DFT results

Crystal, Space group, System, Functional, Remark, Result
Sc2AlN3, P21/m, -, DFT-LDA, doubtful: the gap is so narrow that the bands may be inverted, electron effective mass m* 0.28 m₀
Cu3Au(11-20) surface, R-3m, 6.7 Å film, PET-OMat-S (machine-learned potential), -, γ_surf 1.2 J m⁻²